At the GGA-PBEsol level, a (1 0 0)-oriented surface of AuAsO3 (C2/m, No. 12) (4.8 Å film) shows a surface energy of 0.48 J/m2.

At the PET-OMat-S (machine-learned potential) level, a (1 0 0)-oriented surface of MgMnPd6 (I4mm, No. 107) (5.8 Å film) shows a surface energy of 1.46 J/m2.

At the MACE-MPA-0 (machine-learned potential) level, a (11-20)-oriented surface of silver aluminium selenide (AgAlSe2) (R-3m, No. 166) (5.6 Å film) shows a surface energy of 0.36 J/m2.

According to DFT-LDA, the (11-20) surface of Pb2CdSnSe4 (R3m) (4.2 Å film) (remark: doubtful: it includes the strain energy of another functional's geometry) has a surface energy of 0.29 J/m2.

According to rVV10, a (0 0 1)-oriented surface of RuRh4 (I4/m, No. 87) (5.7 Å film) (remark: doubtful: it includes the strain energy of another functional's geometry) has a surface energy of 2.78 J/m2.

According to GGA-PBEsol, a (0 1 0)-oriented surface of BaPb4Se5 (Immm, No. 71) (9.3 Å film) has a surface energy of 0.30 J/m2.

At the rMS-RPBEl level, a (1 1 0)-oriented surface of MgZr2Ir3 (P4/mmm, No. 123) (9.3 Å film) (remark: doubtful: it includes the strain energy of another functional's geometry) shows a surface energy of 1.57 J/m2.

According to WC, the (100) surface of La3CoBi (I4/mcm) (11.2 Å film) (remark: doubtful: it includes the strain energy of another functional's geometry) has a surface energy of 1.01 J/m2.

At the r2SCAN+D3(BJ) level, the (11-20) surface of Lu2O2Se (P63/mmc) (5.6 Å film) shows a surface energy of 1.39 J/m2.

At the r²SCAN level, a (0 0 1)-oriented surface of PtCu5Zn6 (Immm, No. 71) (5.7 Å film) shows a surface energy of 1.46 J/m2.

At the r²SCAN level, a (10-10)-oriented surface of ZrIrAs (P-62m, No. 189) (17.0 Å film) (remark: doubtful: it includes the strain energy of another functional's geometry) shows a surface energy of 1.71 J/m2.

At the r²SCAN level, a (11-20)-oriented surface of ordered In0.5Al0.5As (P3m1, No. 156) (16.6 Å film) shows a surface energy of 0.58 J/m2.

At the GGA-PBEsol level, a (1 0 0)-oriented surface of MgCu2SiS4 (I-42m, No. 121) (13.4 Å film) shows a surface energy of 1.04 J/m2.

According to r²SCAN, a (1 0 0)-oriented surface of MgScZr (P4/nmm, No. 129) (8.0 Å film) has a surface energy of 1.42 J/m2.

At the r²SCAN level, a (1 0 0)-oriented surface of lead metastannate (PbSnO3) (C2/m, No. 12) (6.3 Å film) shows a surface energy of 0.35 J/m2.

At the PET-MAD-S 1.6+D3(BJ) (machine-learned potential) level, a (1 1 0)-oriented surface of CsAlSe2 (Ama2, No. 40) (8.3 Å film) shows a surface energy of 0.53 J/m2.

According to GGA-PBEsol, a (0 1 0)-oriented surface of Co4Pd3 (Immm, No. 71) (8.8 Å film) has a surface energy of 2.33 J/m2.

According to r²SCAN, the (110) surface of La2Ti2O7 (C2/m) (17.3 Å film) has a surface energy of 0.85 J/m2.

At the GGA-PBEsol level, a (11-20)-oriented surface of MgPb3SnS5 (R3m, No. 160) (4.0 Å film) shows a surface energy of 0.24 J/m2.

According to MACE-MPA-0 (machine-learned potential), the (100) surface of Pd3Au (I4/mmm) (5.9 Å film) has a surface energy of 1.42 J/m2.

According to vdW-DF3-opt1, a (10-10)-oriented surface of AuNiBi2 (P-3m1, No. 164) (15.0 Å film) (remark: doubtful: it includes the strain energy of another functional's geometry) has a surface energy of 0.75 J/m2.

According to DFT-LDA, the (001) surface of MoNi2 (I4/mmm) (21.5 Å film) (remark: doubtful: it includes the strain energy of another functional's geometry) has a surface energy of 2.64 J/m2.

According to DFT-LDA, a (0 1 0)-oriented surface of HgSbTeI (Cm, No. 8) (10.6 Å film) (remark: doubtful: it includes the strain energy of another functional's geometry) has a surface energy of 0.42 J/m2.

At the SevenNet-l3i5 (machine-learned potential) level, a (1 1 0)-oriented surface of VRh3Ga2 (P4/mmm, No. 123) (6.0 Å film) shows a surface energy of 1.65 J/m2.